Calculated properties

## ScTa3C4 (Cmmm)
r2SCAN results
average imaginary part of the interband relative permittivity (800–2500 nm): 14

## Sc7Ga3N2 (Cmmm, orthorhombic)
r2SCAN results
average imaginary part of the interband relative permittivity (800–2500 nm): 17

## Pt5Cu4Zn (P4/mmm, tetragonal)
r2SCAN results
average imaginary part of the interband relative permittivity (800–2500 nm): 31

## Eu4AsSe3 (I4/mmm, tetragonal)
r²SCAN+rVV10 results
average imaginary part of the interband relative permittivity (800–2500 nm): 3.1

## Ca3Pd7P4 (C2/m, monoclinic)
r2SCAN results
average imaginary part of the interband relative permittivity (800–2500 nm): 30

## Pt6Cu5Si (Immm, orthorhombic)
r2SCAN results
average imaginary part of the interband relative permittivity (800–2500 nm): 27

## Ca2Ga2Ge (C2/m, monoclinic)
r2SCAN results
average imaginary part of the interband relative permittivity (800–2500 nm): 27

## Ti5Si2As2 (Cmce, orthorhombic)
r2SCAN results
average imaginary part of the interband relative permittivity (800–2500 nm): 39

## PtAg4Au3 (C2/m, monoclinic)
r2SCAN results
average imaginary part of the interband relative permittivity (800–2500 nm): 20

## Hf4AgIn5 (P4/mmm)
r2SCAN results
average imaginary part of the interband relative permittivity (800–2500 nm): 22

## Ru2AuGa3 (P4/mmm, tetragonal)
r2SCAN results
average imaginary part of the interband relative permittivity (800–2500 nm): 22

## PdAg2Au8 (C2/m, monoclinic)
r2SCAN results
average imaginary part of the interband relative permittivity (800–2500 nm): 12

## La2Sc2Ge2O (I4/mmm)
r2SCAN results
average imaginary part of the interband relative permittivity (800–2500 nm): 16

## PtCuAg (P3m1, trigonal)
r2SCAN results
average imaginary part of the interband relative permittivity (800–2500 nm): 33

## TaAgAl (P21/m, monoclinic)
r2SCAN results
average imaginary part of the interband relative permittivity (800–2500 nm): 24

## MgRu5Si4 (P4/mmm, tetragonal)
r2SCAN results
average imaginary part of the interband relative permittivity (800–2500 nm): 19

## Ta3CoB7 (Cmcm, orthorhombic)
r2SCAN results
average imaginary part of the interband relative permittivity (800–2500 nm): 49

## Sc4CoNi2Rh (R-3m, rhombohedral)
r2SCAN results
average imaginary part of the interband relative permittivity (800–2500 nm): 26

## Mg4Zn3 (P63/m, hexagonal)
r2SCAN results
average imaginary part of the interband relative permittivity (800–2500 nm): 79

## Mn2As (P4/nmm, tetragonal)
r2SCAN results
average imaginary part of the interband relative permittivity (800–2500 nm): 17

## BaMgIn (P4/nmm, tetragonal)
r2SCAN results
average imaginary part of the interband relative permittivity (800–2500 nm): 19

## ScZrGa4 (Immm)
r2SCAN results
average imaginary part of the interband relative permittivity (800–2500 nm): 31

## Ca3MgAu6Ge4 (Imm2, orthorhombic)
r2SCAN results
average imaginary part of the interband relative permittivity (800–2500 nm): 28

## Sc3AlO (Cmcm, orthorhombic)
r2SCAN results
average imaginary part of the interband relative permittivity (800–2500 nm): 20